crystal, symmetry, system, functional, remark, result, experiment
orthorhombic Ga₂B₃As₃Sb₂, Imm2, pressure: 16 GPa, DFT-PBEsol, -, "near-Fermi-level density of states (DOS, window half-width ≈ 0.2 eV) 0.192 states/eV per atom", -
AlP, P42/mnm, -, DFT (r2SCAN), -, "lowest q = 0 optical phonon frequency ν_opt (minus sign if imaginary) 50.61 cm^-1; relative permittivity ε_r (electronic contribution, averaged over directions) 7.104; mean long-wavelength refractive index 2.665", "AlP (cubic, F-43m): electronic permittivity 7.4; AlP (zincblende, F-43m): refractive index 3 (at 500 nm)"
Lu2IClBr4, P1, on the lattice of In2IClBr4, rVV10, without LO-TO splitting, ω_max(Γ) 236 cm^-1, -
tetragonal Nb₃Ta₂Ti, P4/mmm, -, CHGNet 0.3.0 (machine-learned potential), -, lowest q = 0 optical phonon frequency ν_opt (minus sign if imaginary) 36.51 cm^-1, -
trigonal PdNiReSe₆, P312, -, PBEsol+SOC, -, "near-Fermi-level density of states (DOS, window half-width ≈ 0.2 eV) 0.751 states/eV per atom", -
CdZn3SeTe3, Amm2, -, DFT-PBEsol, -, ΔE_f -0.4 eV per atom, -
tetragonal IrFeLaSi₂, I4̄m2, -, TM, -, ΔE_f -0.9 eV per atom, -
Ta2WSiC4, P3m1, -1.6% biaxial strain in the (0001) plane, OFR2, -, "near-Fermi-level density of states (DOS, window half-width ≈ 0.2 eV) 0.485 states/eV per atom; ΔE vs. the undeformed cell 7.137 meV per atom; mean in-plane normal stress in the tension-positive convention -5.492 GPa", -
tetragonal VAgBeO₄, I4̄, -, DFT-PBEsol, -, compression modulus 79 GPa, -
tetragonal AlZn₂NaO₄, I4̄2m, -, DFT-PBEsol, -, mean atomic volume 12 Å³ per atom, -
scheelite-type CaMoO4, I41/a, +2% uniaxial strain along [001], DFT (r2SCAN), -, lattice constant a 5.203 Å; cell parameter along the c axis 11.61 Å; ρ 4.227 g/cc; mean distance to the closest neighbouring atom 1.890 Å; minimum first-shell distance around O 1.776 Å; d_max from O to its first coordination shell 1.776 Å, "unstrained CaMoO4 (scheelite, I41/a): a = 5.226, c = 11.43 Å (298 K, X-ray diffraction), density 4.256 g/cm³ (298 K, X-ray diffraction)"
rhombohedral Al₄CuIr, R3̄m, -, MACE-MPA-0 (machine-learned potential), -, G_VRH 42.54 GPa; Hill-averaged Young's modulus 112.7 GPa; elastic modulus C11 164.7 GPa; elastic modulus C12 75.09 GPa; elastic modulus C13 73.55 GPa; elastic modulus C33 188.3 GPa, -